Computed values

compound	symmetry	case	method	remark	result	observed
Si(100) slab with F surface coverage of 1.7 atoms per square nanometre, built from the bare p(2×2) surface with buckled dimers	-	reaction 1/2 F2(g) → F(surface), 1.18 nm² cell	RPBE//r2SCAN+rVV10	r2SCAN+rVV10 missed its lab check on metals	average ΔE of reaction over the coverage range from zero to the present coverage -4.37 eV	-
a-InGaZnO (In:Ga:Zn = 3:1:1)	-	O atom (neighbours In at 2.11 Å (which has 6 O), In at 2.13 Å (6 O), In at 2.14 Å (6 O), In at 2.40 Å (6 O)), defect-free, quenched sample 3, 1 eV broadening, energy scale calibrated to ZnO's measured peak	LAK with a full core hole on r2SCAN geometries	not checked against measurements; a learned potential made the glass	X-ray absorption cross-section σ at O K-edge peak 1 of 2 0.96 Mb; σ_abs at O K-edge peak 2 of 2 0.91 Mb	-
VN	P-6m2	-	PBEsol on rescaled r2SCAN geometries	-	formation enthalpy -1.4 eV/atom	VN (face centred cubic, Fm-3m): formation enthalpy = -218 kJ/mol
CH3 on Mo(111)	-	1.2 nm² cell	RPBE//rev-vdW-DF2	-	average E_ads at 0.8 adsorbates/nm², negative for exothermic adsorption -1.88 eV; average E_ads at 3.3 adsorbates/nm², negative for exothermic adsorption -1.90 eV; average E_ads at 5.8 adsorbates/nm², negative for exothermic adsorption -1.87 eV; average E_ads at 7.5 adsorbates/nm², negative for exothermic adsorption -1.79 eV; average E_ads at 9.2 adsorbates/nm², negative for exothermic adsorption -1.59 eV; average E_ads at 10.0 adsorbates/nm², negative for exothermic adsorption -1.45 eV	-
gaseous SiH(NMe2)2	-	name: bis(dimethylamido)hydridosilicon	ωB97X-D3(BJ)	-	zero-point vibrational energy 4.742 eV	-
bare (0001) face of ruthenium	-	reaction Ru(EtCp)2 → Ru(EtCp)* + EtCp* (Ru(EtCp)2 = bis(ethylcyclopentadienyl)ruthenium), 1.01 nm² cell	RPBE//r2SCAN+rVV10	r2SCAN+rVV10 missed its lab check on barriers; a higher saddle may lie on the way; a structure isn't fully relaxed	ΔETS (vs. separated reactants) 1.69 eV	-
Pd	Fm-3m	interstitial O (O_{i}), under 1 bar of O2, if no compound forms	PBEsol on rescaled r2SCAN geometries	the same calculation in r2SCAN missed its lab check on heats of solution; run without spin, though r2SCAN would give the crystal moments	log10 of the equilibrium concentration of dissolved O in atoms per host atom at 100 °C -16.0; log10 of the equilibrium concentration of dissolved O in atoms per host atom at 400 °C -10.9; log10 of the equilibrium concentration of dissolved O in atoms per host atom at 800 °C -8.5	-
association equilibrium [MoO2F4]²⁻ + HF ⇄ [MoOF5(OH)]²⁻ in aqueous medium	-	-	LC-ωPBE-D3(BJ)/SMD//B3LYP-D4 with no outer waters	not checked against measurements, and ωB97M-V/SMD's mean absolute error on binding constants is 8.1 log units	logarithm of the equilibrium constant (log_10 K) at 25 °C -13.3	-
glassy InGaZnO4	-	O atom (bonded to 4 Zn; 2.43 Å from the defect) at an O vacancy (charge 0; the missing O was bonded to 1 In, 1 Ga and 2 Zn; nearest metals Zn at 1.5 Å, Ga at 2.0 Å, Zn at 2.3 Å, In at 2.9 Å and Ga at 3.3 Å)	HSE06 on r2SCAN geometries	such values missed their lab check; a learned potential made the glass	electric quadrupole coupling constant C_Q of the O-17 nucleus -1.66 MHz	-
wurtzite GaN with Mg on 4.17% of the cation sites and Zr on 4.17% of the cation sites	-	stress-free, one quasi-random Ga44Mg2Zr2N48 cell, single domain	r2SCAN	the same calculation in r2SCAN+rVV10 missed its lab check	piezoelectric coefficient d33 3.4 pm/V; piezoelectric coefficient d31 -1.7 pm/V; piezoelectric coefficient d15 -3.1 pm/V; effective piezoelectric coefficient d33,f of a clamped film along c 2.51 pm/V	-
GaSb	-	Mn substituting for Ga (Mn_{Ga}), with the pure elements as reservoirs	HSE06	an unsure finite-size correction; a hybrid suits this metal reservoir poorly; not checked against measurements	ΔHf (EF = E_VBM + Eg/2) -0.06 eV; stable charge state q at midgap EF -1 e; formation energy at the VBM for charge state 0 0.29 eV; formation energy at the VBM for charge state -1 0.39 eV	-
unsupported 8-cation-layer (011) slab cleaved from ferroelectric o-HfO2 (Pca21)	-	polar axis c, with 1 × (F⁻ added on the positive face and H⁺ added on the negative face) per 37 Å² cell	r2SCAN+rVV10	not checked against measurements	cation interlayer distance d_7,8, counted from the positive polar face 1.603 angstrom	-
cubic diamond (C)	-	Ga diffusing interstitially, path: the lowest for long-range travel along one line, charge +1	HSE06	a rival form or path lies close; the same calculation in r2SCAN missed its lab check	ΔP_min, lowest principal value of the transition-state elastic dipole tensor less the orientational average of the ground-state one (P > 0 for expansion) -35.1 eV; middle eigenvalue of ΔP = P_saddle − ⟨P_ground state⟩, with ⟨ ⟩ the average over orientations (positive for lattice expansion) -15.2 eV; largest principal value of the saddle-point elastic dipole tensor relative to the orientationally averaged ground-state dipole tensor (positive for lattice expansion) 36.4 eV	-
surface reaction NH* + O* → OH* + N* on the Co/Si-terminated CoSi(100) surface	-	-	optB88-vdW//rev-vdW-DF2	not checked against measurements	energy of reaction with all species adsorbed separately 0.54 eV	-
Hf_Al defect 2.4 Å below the Al(111) surface	-	-	rev-vdW-DF2	-	Hf height above the topmost atoms of the clean surface -2.35 angstrom; off-center displacement of Hf 0.04 angstrom; distance between Hf and the closest Al atom 2.86 angstrom; Bader charge of the hafnium atom 0.59 e; maximum host-atom displacement 0.10 angstrom	-
HN(CH3)2 adspecies on the Al termination of Al3Ti(110)	-	-	r2SCAN+rVV10//rev-vdW-DF2	the same calculation in rev-vdW-DF2 missed its lab check	chemisorption or physisorption energy (negative if bound) -1.23 eV; formation energy taking CH4(g), NH3(g) and H2(g) as reference states 0.88 eV	-
gaseous RuO2(OH)	-	name: hydroxodioxoruthenium	r2SCAN-D4//ωB97X-D3(BJ)	not checked against measurements; the double hybrid and the other functionals disagree	first vertical ionization energy 10.02 eV	-
SiO2 on (001) silicon (model 4)	-	Si dangling bond (backed by three O) (charge +1; 4.3 Å into the amorphous SiO2 from the interface; nearest its centre are Si at 0.0 Å, O at 1.6 Å and O at 1.6 Å) in a stack	PBEsol on HSE06 geometries	atoms' shifts narrowly missed their lab check; one small model of the interface	defect-induced initial-state Si 2p CLS of a single atom at 0.0 Å from the centre of the defect 2.49 eV; defect-induced ΔEB(O 1s) (initial state, averaged over 2 atoms 1.6 Å from the defect center, lower of 2 distinct values there) 1.53 eV; defect-induced initial-state O 1s binding-energy shift for one atom 1.6 Å from the defect center (higher-valued of 2 site types at that distance) 1.58 eV; defect-induced initial-state O 1s CLS of a single atom at 1.8 Å from the centre of the defect 3.18 eV; defect-induced initial-state Si 2p CLS of a single atom at 2.5 Å from the centre of the defect 1.77 eV; defect-induced initial-state Si 2p binding-energy shift averaged over 2 atoms 3.1 Å from the defect center 0.82 eV	-
H interstitial in amorphous In2O3	-	mean over O sites bonded to 4 In	r2SCAN	a learned potential made the glass; not checked against measurements	site energy relative to the O-site mean in charge state +1 0.15 eV	-
exchange reaction WCl5(g) + Si2H6(g) → WHCl4(g) + SiH3SiH2Cl(g)	-	-	ωB97X-D3(BJ)	-	first reactant's reacting W–Cl bond length 2.30 angstrom; Mayer bond order of the reacting W-Cl bond in the first reactant 1.10; W Hirshfeld charge (first reactant) 0.51 e; length of the reacting Si–H bond in the second reactant 1.49 angstrom; Mayer's bond order for the reacting silicon-hydrogen bond in the second-listed reactant 0.95; reaction-site Si charge in the second reactant from Hirshfeld population analysis 0.2 e	-
freestanding 6-cation-layer (100) slab cleaved from bulk C2/m β-Ga2O3	-	indexed on a 12.2 × 3.0 × 5.8 Å cell, 2×1 cell, with 2 H2O taken up on each face per 35 Å² cell	r2SCAN+rVV10	not checked against measurements; sensitive to the arrangement of H	mean bond length of oxygen with 3 cation neighbours on the face of higher vacuum level E_vac 1.91 angstrom; mean Bader charge qB of oxygen with 3 cation neighbours at the face where the vacuum level is higher -1.30 e; average bond length of 1-fold cation-coordinated OH at the termination with the higher vacuum level 1.93 angstrom; mean Bader charge on OH coordinated to 1 cation on the higher-vacuum-level side -0.68 e; mean length of the bonds from μ_2-OH to cations on the higher-vacuum-level face 1.98 angstrom; atoms-in-molecules (AIM) charge averaged over OH species bonded to 2 cations on the face with the higher-lying vacuum level -0.67 e	-
bare (110) face of tungsten	-	reaction MoO2Cl2 → MoO2Cl* + Cl* at a full inhibitor layer of 3-hexyne (bound by hexyne → C6H9* + ½ H2; 3.4 per nm²), less one molecule per cell,, 1.48 nm² cell, gas at 10 Pa	transition-state theory on r2SCAN+rVV10	not checked against measurements; an unconfirmed saddle; with estimated vibrations	log10 of the prefactor of the reaction from the adsorbed state in s⁻¹ at 400 °C 13.2; log10 of the forward rate constant from the adsorbed state (s⁻¹) at 400 °C 10.1	-
La_i in amorphous TiO2	-	Fermi level at mid-gap	HSE06 on r2SCAN geometries	not checked against measurements; a learned potential made the glass	equilibrium charge state 3 e	-
one Nb atom on free-standing monolayer 1H-TaS2 with one S vacancy in the upper face	-	-	r2SCAN+rVV10 on rev-vdW-DF2 geometries	not checked against measurements; from below, a trap on the path costs more to leave; noisy, as this method makes the sheet falsely magnetic	energy barrier for penetration through the sheet from above, measured from the landing site 2.21 eV; out-of-plane diffusion barrier across the sheet from the bottom side, from the landing site 2.21 eV	-
alpha-cristobalite SiO2 (101) surface, single silanol coverage 4.9 /nm²	-	reaction O-W(NtBu)2(NMe2)* + H2O → O-W(NtBu)2(OH)* + HNMe2 (co-reactant's ligand exchange; following O-H* + W(NtBu)2(NMe2)2 → O-W(NtBu)2(NMe2)* + HNMe2; the grafted W is bonded to one O of the surface), 1.63 nm² cell	transition-state theory on HSE06-D3(BJ)//r2SCAN+rVV10	r2SCAN+rVV10 missed its lab check on barriers; the products lie above the transition state	log10 of the reaction rate per free site in s⁻¹ from the gas at 1 Torr and 100 °C 1.7; log10 of the reaction rate per free site in s⁻¹ from the gas at 1 Torr and 200 °C 1.6; log10 of the reaction rate per free site in s⁻¹ from the gas at 1 Torr and 300 °C 1.5; log10 of the reaction rate per free site in s⁻¹ from the gas at 1 Torr and 400 °C 1.4; log10 k_ads→TS (k in s⁻¹) at 100 °C 3.6; log10 k_ads→TS (k in s⁻¹) at 200 °C 5.3	-
GaAs (F-43m) with a substitutional selenium concentration of 1.4×10²¹ cm⁻³ (6.25% of the arsenic sublattice)	-	periodic array of neutral dopants, at the undoped r2SCAN lattice, no spin-orbit coupling	TASK on r2SCAN geometries	not checked against measurements	position of the L conduction-band minimum relative to Ec before doping 0.340 eV; L-valley energy shift with respect to the CB edge due to doping 0.061 eV	-
Ni2Al3	P-3m1	0.2 at.% excess Al	PBEsol + transition-state theory with r2SCAN vibrations	the same calculation in r2SCAN missed its lab check on diffusion in compounds; leaves out a mechanism that could be faster; a lower path may exist	Ea of the formula-unit net-transport diffusivity (not tracer) at 300 °C, ⊥ c 2.88 eV; lg(D⊥c/(cm²/s)) for net, non-tracer transport of complete formula units, T = 100 °C -41.5; lg(D⊥c/(cm²/s)) for net, non-tracer transport of complete formula units, T = 300 °C -28.2; lg(D⊥c/(cm²/s)) for net, non-tracer transport of complete formula units, T = 400 °C -24.4	-
gas-phase reaction Cu(dmap)2 → CuH(dmap) + CH3N(CH3)CH2C(CH3)O	-	dmap: 1-dimethylamino-2-propoxide	optB88-vdW//PBE0-D3(BJ)	not checked against measurements	reaction enthalpy at 298 K 179.7 kJ mol⁻¹	-
Si3N4	P6_3/m	β-Si3N4-type structure, in tension along [10-10], other stresses relaxed	r2SCAN	on a k-mesh that may miss the band edges	calculated energy gap Eg at tensile strain ε = 12.5% 3.68 eV; calculated energy gap Eg at tensile strain ε = 15% 3.18 eV; calculated energy gap Eg at tensile strain ε = 17.5% 2.66 eV; calculated energy gap Eg at tensile strain ε = 20% 2.12 eV; calculated energy gap Eg at tensile strain ε = 21.2% 1.90 eV; calculated energy gap Eg at tensile strain ε = 21.6% 1.84 eV	-
LiZnGe	P-6m2	r2SCAN structure	PBEsol + Boltzmann transport with a constant mean free path	not checked against measurements	orbital magnetoresistance with the field perpendicular to the current (three-axis average, field × mean free path = 100 T nm) 1.5 %; orbital magnetoresistance with the field perpendicular to the current (three-axis average, field × mean free path = 1000 T nm) 42 %; longitudinal Lorentz-force magnetoresistance Δρ/ρ0 (three-axis mean, B × mean free path = 100 T nm) 0.29 %; longitudinal Lorentz-force magnetoresistance Δρ/ρ0 (three-axis mean, B × mean free path = 1000 T nm) 7.5 %	-
clean c-TaN(100) with a distorted structure	-	surface Ta atom (bonded to H and 5 N; 0.5 Å below the adsorbate-free surface's top heavy atom) beside reacted SiHMe3 (split into C3H9Si (on N) and H (on Ta)), coverage 0.65 per nm²	PBEsol ΔSCF on r2SCAN+rVV10 geometries	its lab check passed, but had no case like this; the thin slab distorts; the surface is metastable, as it has a lower form; the slab is probably too thin, so it may be 0.4 eV off; its calibration, in a metal, may not carry over; other products may be lower	Ta 4f7/2 BE (vs. EF, one-point calibration to experiment) 23.41 eV	-
excess Cu atom in a SiC:H dielectric with 42% H	-	charge -1, Fermi level at mid-gap, mean over cells' lowest sites	r2SCAN+rVV10 on r2SCAN geometries	not checked against measurements; the glass is a bond-switching model	insertion energy relative to bulk Cu 1.67 eV; dissolution energy with respect to a free Cu atom -2.46 eV	-